Calculated properties

a free-standing (001) film of 6 cation layers cut from polar orthorhombic (Pca21) Hf0.5Zr0.5O2, polar axis c, Hf and Zr in alternate planes, 1×2 cell, with 1 × (F⁻ added on the positive face and O replaced by F on the negative face) per 53 Å² cell; LDA on r²SCAN+rVV10 geometries (remark: not checked against measurements; includes the effect of the field from its faces' net charge; rough, as the bare film leaves this phase); formation energy per surface charge pair from the bare film and HF, with H2O as byproduct (negative values are favorable): -1.053 eV
slab model of the orthorhombic Pca21 ZrO2 (101) surface (free-standing, 8 cation layers), polar axis along c, 1 O replaced by NH on each surface per 37 Å² cell; HSE06 on r²SCAN+rVV10 geometries (remark: not checked against measurements; includes the effect of the field from its faces' net charge; the bare film is only metastable; it may have no barrier to the lower form; only metastable); ΔE_rxn of the bare slab with NH3, evolving H2O, per O exchanged for NH (negative if exothermic): 0.858 eV